Simulation summary

| Formula | Space group | System | Theory | Remark | Result | experimental value |
|---|---|---|---|---|---|---|
| Mg2Sc3Ni2 | - | (110)-cut slab, thickness ≈ 11 Å, indices referred to the ordered cell, Li substituted for the outermost Mg | HSEsol | - | N(E) within ~0.2 eV of EF 0.511 states/eV per atom; electron spin polarization in an energy window around EF -4.12 %; largest local spin magnetic moment μ_spin 0.603 μ_B | - |
| SrSiO3 | Pna21 | (010)-oriented surface, 16.9 Å thick film | HLE17 | - | electron affinity χ 1.71 eV | - |
| Pb4MgS3Se2 | I4mm | - | GW (G₀W₀@r²SCAN) | - | calculated bandgap 1.32 eV | - |
| CeAgPb | P63mc | (10-10) surface, 8.4 Å film | DFT-LDA | - | magnetic moment 0.27 μB per atom | - |
| Ca5Bi3 | P63/mcm | - | hybrid DFT (HSE06) | - | N(E) within ~0.4 eV of EF 0.230 states/eV per atom | - |
| Ca2PdIn | P4/mmm | - | WC | - | N(E) within ~0.2 eV of EF 0.488 states/eV per atom; mean carrier speed at the Fermi energy 6.543 10⁵ m/s | - |
| KTlCdSiS4 | I222 | - | hybrid DFT (HSE06) | - | a-axis length 6.561 angstrom; b 7.796 angstrom; c-axis lattice parameter 7.804 angstrom; D_calc 4.262 g/cm3; average nearest-neighbor distance ⟨dNN⟩ 2.474 angstrom; average distance from Tl to its 14 nearest neighbors 3.522 angstrom | - |
| Ca2PF | Pmmn | (100)-oriented surface, 9.6 Å thick film | PBEsol+D3(BJ) | doubtful: it includes the strain energy of another functional's geometry | surface energy per unit area 1.45 J/m^2 | - |
| Cu4Al3GaSe2Te6 | P1 | - | N12 | doubtful: it includes the strain energy of another functional's geometry | Cu2Ga2SeTe3–Cu2Al2SeTe3 mixing energy (Cm endmembers as reference) -1.419 meV per atom | - |
| ordered Zr0.75Ti0.25N | C2/m | - | DFT (r2SCAN) | - | N(E) within ~0.4 eV of EF 0.376 states/eV per atom | - |
| Sc4GaC2Sb | P-6m2 | neutral C-site vacancy (V_C), pure-element reservoirs, 32-atom supercell | DFT (PBEsol) | - | E_form 1.53 eV | - |
| Ca3Cu2Zn2P4 | P-3m1 | Sb at the P position (Sb_P) (3-fold site), 1-in-12 replacement | TM | doubtful: it includes the strain energy of another functional's geometry | ΔE_sub 0.97 eV | - |
| V3Fe2 | P4/mmm | (110)-oriented surface, 6.1 Å thick film | DFT (r2SCAN) | doubtful | magnetic moment 0.22 μB per atom | - |
| YPt6Ga | P4/mmm | Cu at the Pt position (Cu_Pt) (next to 2 Ga, 8 Pt and 2 Y), 1-in-24 replacement | DFT (r2SCAN) | - | ΔE_sub 0.28 eV | - |
| Fe2Ir | Cmcm | - | DFT (r2SCAN) | not the ground state; doubtful | magnetic moment 1.85 μB per atom | - |
| TiNb5 | Cmmm | (100)-oriented surface, 9.2 Å thick film | HSEsol | - | N(E) within ~0.2 eV of EF 1.045 states/eV per atom | - |
| Nb2MnSi2 | P4/mbm | - | HISS | not the ground state | magnetic moment 0.63 μB per atom | - |
| BaAu3Ge | I4mm | (100)-oriented surface, 4.7 Å thick film | DFT (r2SCAN) | - | surface energy per unit area 0.69 J/m^2 | - |
| InGaPSb | Cm | neutral Ga-site vacancy (V_Ga) (next to 3 P and 1 Sb), 36-atom supercell | DFT (r2SCAN) | - | average outward displacement of the defect's nearest neighbors -0.076 angstrom; greatest distance moved by any host atom 0.346 angstrom | - |
| TaRuRhGe | I-4m2 | (100)-oriented surface, 4.0 Å thick film | DFT (r2SCAN) | - | average nearest-neighbor distance ⟨dNN⟩ 2.529 angstrom; separation of the film's two opposite outermost atomic planes 2.602 angstrom; minimum nearest-neighbour distance 2.506 angstrom | - |
| Fe7Ir | I4/mmm | (100)-oriented surface, 4.0 Å thick film | DFT (PBEsol) | - | workfunction 4.91 eV | - |
| Ni2Si | P-62m | (10-10) surface, 22.1 Å film | DFT (r2SCAN) | - | surface energy per unit area 2.28 J/m^2 | - |
| Sn3S5Se | - | isolated sheet | hybrid DFT (HSE06) | doubtful | electron affinity χ 4.90 eV | - |
| BaCuSn | P63/mmc | neutral Ba-site vacancy (V_Ba), pure-element reservoirs, 24-atom supercell | WC | doubtful: it includes the strain energy of another functional's geometry | E_form 4.03 eV | - |
| PdAg3 | P63/mmc | neutral Pd-site vacancy (V_Pd), Pd-rich limit, 24-atom supercell | r²SCAN+SOC | doubtful: it includes the strain energy of another functional's geometry | E_form 1.03 eV | - |
| Nb8Rh | I4/mmm | neutral Nb vacancy (next to 13 Nb and 1 Rh), 27-atom cell, Rh-rich | DFT (PBEsol) | - | E_form 3.10 eV | - |
| chalcopyrite AgGaS2 | - | - | r²SCAN+D3(BJ) | doubtful: it includes the strain energy of another functional's geometry | formation energy from the elements -0.68 eV atom⁻¹ | formation enthalpy = -302.8 kJ/mol (298 K, EMF) |
| Sr2Pd4InAs3 | C222 | La substituting for Sr, 1 in 6 | hybrid DFT (HSE06) | - | N(E) within ~0.4 eV of EF 0.427 states/eV per atom | - |
| L12 TiRh3 | - | Y at the Rh position (Y_Rh), 1-in-24 replacement | r²SCAN+SOC | - | N(E) within ~0.4 eV of EF 0.800 states/eV per atom | - |
| RuCoCu2Al6 | P3m1 | (11-20) surface, 6.1 Å film | DFT (r2SCAN) | - | surface energy per unit area 1.71 J/m^2 | - |
| Mg2FeGa3 | Cmcm | (010)-oriented surface, 8.5 Å thick film | DFT (PBEsol) | doubtful | electron spin polarization in an energy window around EF -30.33 % | - |
| Sc2SbSe | P-6m2 | - | DFT (PBEsol) | - | lowest zone-center optical phonon frequency (negative if imaginary) 134.1 1/cm | - |